| Formula | Space group | lab value | Functional | Remark | Result |
|---|---|---|---|---|---|
| cubic Au1 Ba1 Si1 | P213 | - | DFT-PBEsol | - | magnetic moment 0.00 μ_B/atom |
| tetragonal Cs2 Ge1 I4 (110) | I4/mmm | - | optB86b-vdW | - | γ_surf 0.20 J/m2 |
| half-Heusler HfPtSn | - | - | DFT-r2SCAN | - | calculated density 12.80 g/cm^3; decomposition energy (negative if stable) -231 meV/atom; crystal binding energy relative to isolated atoms 6.19 eV per atom |
| hexagonal Ba3 Cl2 Mg1 S3 | P63/mcm | - | DFT-r2SCAN | - | calculated density 4.29 g/cm^3; decomposition energy (negative if stable) 48 meV/atom; crystal binding energy relative to isolated atoms 4.53 eV per atom |
| monoclinic Hf1 Zr2 | Cm | Hf1 Zr2 (phase not stated): band gap = 0 eV (a metal, no gap) | DFT-r2SCAN | - | calculated energy band gap 0.00 eV |
| trigonal dihafnium nitride (0001) | P-3m1 | - | DFT-r2SCAN | - | γ_surf 2.41 J/m2 |
| cubic Ba1 Ir2 Pa1 (331) | Fm-3m | - | DFT-r2SCAN | - | work function φ 2.21 eV |
| tetragonal Ac1 Pd1 Si3 (100) | I4mm | - | DFT-r2SCAN | - | γ_surf 1.05 J/m2 |
| monoclinic Al1 Cs3 O3 | C2/m | - | DFT-HSE06 | - | calculated minimum direct band gap 4.30 eV |
| trigonal As2 Be1 Cu1 La1 | P3m1 | - | DFT-r2SCAN | - | magnetic moment 0.00 μ_B/atom |
| thallium magnesium fluoride fluoroperovskite (211) | - | - | DFT-r2SCAN | - | γ_surf 0.58 J/m2 |
| Au(100)\|MgO\|NiO\|MgO at −2% strain | - | - | VASP (PBE+U) | - | Φ 3.62 eV; energy of ordering 63.7 meV; interface separation work (W_sep) 0.338 J/m2 |
| Sr2Rh5B4 | Fmmm | - | DFT-r2SCAN | - | ΔE_f -0.64 eV per atom |
| trigonal K1 Nb2 Se4 | P-3m1 | - | DFT-r2SCAN | - | V/N 23.1 Å^3/atom |
| diaspore (AlO(OH)) | Pnma | - | DFT-r2SCAN | - | high-frequency dielectric constant ε_∞ (r2SCAN) 2.92 |
| trigonal Ac1 Al4 Ba1 H1 | P3m1 | - | DFT-r2SCAN | - | magnetic moment 0.00 μ_B/atom |
| CdTe–ZnTe alloy (50% ZnTe) doped with P to 10^20 cm⁻³, grown at 650 °C, anion share 0 and a hydrogen partial pressure of 10^−1 bar, with a post-growth anneal at 400 °C | - | - | VASP (PBEsol) | - | log₁₀(p/cm⁻³) 20.00; E_A − E_V 0.0472 eV; common logarithm of the compensating charge per cubic centimetre 16.62; chemical-potential supersaturation 0.158 eV |
| Be-doped GaAs (10^18.85 cm⁻³) grown at 650 °C with an anion share of 0.5 | - | - | VASP (PBEsol with hybrid band edges) | - | log₁₀(p/cm⁻³) 18.85; common logarithm of the compensating charge per cubic centimetre 14.39; chemical-potential supersaturation -0.310 eV |
| BaSeS | Cc | - | DFT-r2SCAN | - | ΔE_f -1.63 eV per atom |
| GaSb, doped with 10^20.6 cm⁻³ Zn, grown at 700 °C with anion share 0.73 | - | - | Our DFT code (r²SCAN) | in holes, at the solubility limit | log10 doping limit (cm⁻³) 20.81 |
| Br\|Si2\|CH3 at +2% strain with 12×10¹² electrons per cm² | - | - | Quantum ESPRESSO (PBE, charged gate) | - | bandgap Stark shift 26 meV; gate bias voltage 0.957 V; CET 1.43 nm |
| zirconium thallium carbide MAX phase | - | - | r²SCAN+rVV10 | - | ΔE_f -0.78 eV per atom |
| Na-doped SnS (10^18.75 cm⁻³) grown at 500 °C with an anion share of 1 | - | - | VASP (PBEsol with hybrid band edges) | - | log₁₀(p/cm⁻³) 19.33; E_A − E_V 0.00140 eV; common logarithm of the compensating charge per cubic centimetre 12.5; chemical-potential supersaturation -0.413 eV |
| Si: silicon with 1 Pd and 2 H added, and 1 Si removed, in charge state −1, structure c9ffad | - | - | Our DFT code (PBEsol) | - | ΔE vs. initial structure -1.82 eV |
| Cd-doped GaSe (10^19 cm⁻³) grown at 900 °C with an anion share of 1 | - | - | VASP (PBEsol) | - | log₁₀(p/cm⁻³) 18.98; E_A − E_V 0.0635 eV; common logarithm of the compensating charge per cubic centimetre 17.17; chemical-potential supersaturation 0.199 eV |
| NbSiSb | P4/nmm | - | r²SCAN+rVV10 | - | V/N 18.1 Å^3/atom |
| orthorhombic Au1 Ca1 (101) | Pnma | - | DFT-PBE | - | work function φ 2.59 eV |
| NiO/MgO/MgO/Ag(100) under 2% compressive strain | - | - | VASP (PBE+U) | - | Φ 3.66 eV; energy of ordering 55.4 meV; interface separation work (W_sep) 0.343 J/m2 |
| sodium-doped SnSe with a dopant concentration of 10^19.03 cm⁻³, annealed at 250 °C after growth at 380 °C, an anion share of 1 and a hydrogen partial pressure of 10^−2 bar | - | - | VASP (PBEsol with hybrid band edges) | in holes, at the solubility limit | log10 doping limit (cm⁻³) 19.72 |
| CaHfS3 | Pnma | - | r²SCAN+rVV10 | - | magnetic moment 0.00 μ_B/atom |
| monoclinic F3 Rb1 Tl2 | C2/c | - | r²SCAN+rVV10 | - | calculated density 6.19 g/cm^3; crystal binding energy relative to isolated atoms 3.52 eV per atom |
| orthorhombic Ga2 Pd1 Tm1 | Cmcm | - | DFT-r2SCAN | 4f moments left out | magnetic moment 0.00 μ_B/atom |